Simulation summary

We ran r2SCAN+rVV10 with HSE06 band edges on the ZnGa2Se4(100)/GaP(100) interface and found that its valence-band offset (film minus the substrate) is 0.0793 eV and its conduction-band offset (film minus the substrate) is 0.295 eV.
We ran r2SCAN+rVV10 with HSE06 band edges on a body-centered cubic W(100) contact on BaO(100), lattice match 2 (remark: this method failed a lab check: a barrier's change between two metals on one substrate) and found that its φ_Bn is 0.0916 eV and its φ_Bp is 3.14 eV.
When R-3m RbSmO2(0001) on I41/amd TaBO4(100) is calculated with r2SCAN+rVV10, the interfacial work of separation is 0.322 J/m^2, the shortest nearest-neighbour distance across the interface is 2.99 angstrom and the interface dipole Δ is -2.54 eV.
We ran r2SCAN with hybrid band edges on a-Ti0.7Hf0.3O2 on a 4H-SiC substrate (remark: a learned potential made the glass) and found that its valence band offset (barrier for holes from the semiconductor into the insulator) is 2.00 eV.
When Sb2Te3(0001) covered by AlP(110) is calculated with r2SCAN+rVV10, the interfacial work of separation is 0.302 J/m^2, the shortest nearest-neighbour distance across the interface is 3.00 angstrom and the interface dipole Δ is 0.633 eV.
When the In4Sn3O12(001)/MgPdF6(0001) interface is calculated with r2SCAN+rVV10 with HSE06 band edges, the valence-band offset (film minus the substrate) is 0.902 eV and the conduction-band offset (film minus the substrate) is -0.555 eV.
We ran HSE06 on α-Ga4GeO8 and found that its min[E_CB2(k) − E_CB1(k)] for k near the CBM (HSE06, up to 5 eV) is 2.79 eV.
We ran r2SCAN+rVV10 with HSE06 band edges on a Cu(111)/CaWO4(001) stack and found that its φ_Bn is 1.26 eV.
When a-Al0.6Ti0.4O1.7 on a GaN substrate is calculated with r2SCAN with hybrid band edges (remark: a learned potential made the glass), the valence band offset (barrier for holes from the semiconductor into the insulator) is 1.17 eV.
We ran r2SCAN+rVV10 on orthorhombic perovskite BaTiO3(100) covered by Ga2AsP(100) [zincblende (110)], lattice match 4 and found that its interfacial work of separation is 0.753 J/m^2, its shortest nearest-neighbour distance across the interface is 1.93 angstrom and its interface dipole Δ is 1.04 eV.
When Ge2As2Te5(0001) covered by monoclinic MoTe2(001) is calculated with r2SCAN+rVV10, the shortest nearest-neighbour distance across the interface is 3.79 angstrom and the interface dipole Δ is 0.165 eV.
When Cmc21 MoP2(010) on I4/mmm Ca4Sb2O(001) is calculated with r2SCAN+rVV10 with HSE06 band edges (remark: this method failed a lab check: a barrier's change between two metals on one substrate), the φ_Bn is 1.04 eV and the φ_Bp is 0.327 eV.
When Hf(0001) covered by FeCo(110) is calculated with r2SCAN+rVV10, the interfacial work of separation is 4.66 J/m^2, the shortest nearest-neighbour distance across the interface is 2.46 angstrom and the contact potential difference Φ(film) − Φ(substrate) is 0.468 eV.
When monolayer WSe2 on Os(0001) is calculated with r2SCAN+rVV10, the unrelaxed W_sep is 1.12 J/m^2, the monolayer–substrate separation is 2.53 angstrom, the work function Φ of the contact is 5.46 eV and the change in E_vac after adding the 2D layer is -1.13 eV.
When the Ge(110)/Ba2SnO4(001) interface, lattice match 2 is calculated with r2SCAN+rVV10 with HSE06 band edges, the valence-band offset (film minus the substrate) is 3.31 eV and the conduction-band offset (film minus the substrate) is -0.441 eV.
We ran r2SCAN+rVV10 on ML ZrS2 in contact with Ti3C2Cl2 and found that its unrelaxed W_sep is 0.246 J/m^2, its monolayer–substrate separation is 3.30 angstrom, its work function Φ of the contact is 4.55 eV and its change in E_vac after adding the 2D layer is 0.770 eV.
We ran r2SCAN+rVV10 on Cu2ZnSiS4(010) covered by hexagonal YSi2(11-20) and found that its shortest nearest-neighbour distance across the interface is 2.29 angstrom and its interface dipole Δ is -0.240 eV.
When a-Al0.5La0.5O1.29N0.14 on a GaN substrate is calculated with r2SCAN with hybrid band edges (remark: a learned potential made the glass), the valence band offset (barrier for holes from the semiconductor into the insulator) is -0.148 eV.
We ran r2SCAN+rVV10 with HSE06 band edges on a vertical Ca(OH)2/SbI3 heterostructure of monolayers and found that its conduction-band offset (top layer minus the bottom layer) is 3.03 eV.
We ran r2SCAN+rVV10 on BaPdS2(110) covered by CuMnAs(110) (remark: this method failed a lab check: work of separation) and found that its interfacial work of separation is 1.28 J/m^2.
When K2S(110) covered by CuInSe2(101) is calculated with r2SCAN+rVV10, the interfacial work of separation is 0.625 J/m^2, the shortest nearest-neighbour distance across the interface is 2.48 angstrom and the interface dipole Δ is 2.36 eV.
We ran r2SCAN+rVV10 with HSE06 band edges on the ScAlN2(010) [wurtzite (10-10)]/Si2N2O(110) interface and found that its valence-band offset (film minus the substrate) is 0.303 eV and its conduction-band offset (film minus the substrate) is -2.14 eV.
When Hf2TiN3 (#139) is calculated with r2SCAN, the magnetic moment is 0.00 Bohr magnetons per atom.
We ran r2SCAN+rVV10 on a Co(0001)/HfC(001) stack and found that its interfacial work of separation is 3.00 J/m^2, its adhesion work (no more than twice the surface energy of the metal) is 3.00 J/m^2, its angle of contact is 79.7 ° and its equilibrium interfacial distance d_0 is 1.86 angstrom.